Computed values

* Sc9In2GaN3 (#164): r²SCAN-L calculated band-gap energy 0.0 eV